Simulation summary

Task: estimate the HSE06@PBE result for CsAg2I3 [Cmcm].
Answer: calculated band gap 3.3 eV

Q: What does DFT (PBEsol) give for CrNbS4 [Cmmm] (+1% strain applied along the [001] axis)?
A: The density of states within about 0.2 eV of the Fermi level is 0.497 states/eV per atom, the spin polarisation near the Fermi level is 25.42 %, the largest spin moment on one atom is 2.166 μB, the energy relative to the unstrained cell is 0.557 meV/atom and the uniaxial stress, positive in tension is 1.148 GPa.

Q: What does DFT-LDA give for SeTe3VW [P3m1] (cell parameters taken from WMoSeTe3) (remark: doubtful)?
A: The density of states within about 0.2 eV of the Fermi level is 0.345 states/eV per atom and the spin polarisation near the Fermi level is -35.00 %.

Q: What does r2SCAN meta-GGA give for C3Nb4Zr2 [P-3m1]?
A: The density of states within about 0.2 eV of the Fermi level is 0.493 states/eV per atom.